formula  symmetry  system  functional  remark  result
Ir8Ru (110) surface  I4/mmm, #139  17.2 Å slab  r²SCAN  -  average distance from each atom to its closest neighbor 2.663 Å; extent of the slab's atomic coordinates along the surface normal 15.16 Å; minimum distance between any two atoms 2.619 Å
Pb2SO4F2  C2/c, #15  selenium on the fluorine site (Se_F), 1-in-8 replacement  r²SCAN  doubtful: two programs disagree under PBEsol  maximum local spin moment 0.578 μB
RhMnTe (110) surface  F-43m, #216  4.3 Å slab  HSE  -  magnetic moment per atom 1.36 μ_B/atom
Ni3Pt3Co  Cm, #8  -  GGA-PBEsol  -  DOS within ~0.4 eV of EF 1.307 states/eV per atom; spin polarization ratio near the Fermi energy -54.95 %; maximum local spin moment 1.902 μB
sinoite (Si2N2O)  -  tungsten on the silicon site (W_Si), 1-in-24 replacement  HSE  doubtful: two programs disagree under PBEsol  maximum local spin moment 0.887 μB
PdBaO3 (100) surface  C2/m, #12  9.7 Å slab  HISS  -  CBM depth below vacuum 1.51 eV
Cu2Sc5  C2/c, #15  neutral copper-on-scandium antisite defect (Cu_Sc) (next to 2 Cu), 28-atom simulation cell, Cu-rich chemical potentials  HSE  doubtful: it includes the strain energy of another functional's geometry  E_f 0.27 eV
Zn3Mg3S4Se2  P3m1, #156  antimony on the zinc site (Sb_Zn) (site 2 of 3), 1-in-12 replacement  r²SCAN  -  cell length a 4.010 Å; lattice parameter c 19.62 Å; mean dopant–neighbour distance over the 4 closest atoms 2.761 Å; volume change per atom 2.426 %